| formula | space group | system | functional | remark | ΔEf [eV per atom] |
|---|---|---|---|---|---|
| Cu2AuSn | Fm-3m | - | GGA-PBEsol | - | -0.01 |
| ordered In1.5Ga0.5S3 | R3 | - | PBEsol+D3(BJ) | doubtful: it includes the strain energy of another functional's geometry | -0.68 |
| PdNiSi | F-43m | - | MACE-MPA-0 (machine-learned potential) | - | -0.15 |
| GeHf5N8 | I-4 | - | PET-OMat-S (machine-learned potential) | - | -1.27 |
| HfZrGe2O8 | Cm | - | r2SCAN+D3(BJ)-ATM | - | -2.71 |
| YNbO4 | P2/c | started as P2/c | GGA-PBEsol | - | -3.30 |
| BiAlO3 | P3m1 | - | SevenNet-0+D3(BJ) (machine-learned potential) | - | -1.84 |
| AuGa3 | Pm-3n | - | optB88-vdW | - | -0.03 |
| LaYO3 | P3m1 | - | r²SCAN | doubtful: it includes the strain energy of another functional's geometry | -3.79 |
| ordered In0.5Al1.5BN3 | P3m1 | - | GGA-PBEsol | doubtful: it includes the strain energy of another functional's geometry | -0.80 |
| Na6ZnSn2 | C2/m | - | optB88-vdW | - | -0.21 |
| Eu5NiPb3 | P63/mcm | - | PBE+U | - | -0.37 |
| GeBi2Sb2Te7 | P3m1 | - | rVV10 | - | -0.16 |
| ordered In0.8Al0.2As | R3m | - | PET-MAD-S 1.6+D3(BJ) (machine-learned potential) | - | -0.40 |
| Eu4Ir7Rh3B4 | R-3m | - | PBE+U | - | -0.47 |
| Cu2SeSO8 | Amm2 | - | SevenNet-0 (machine-learned potential) | - | -0.81 |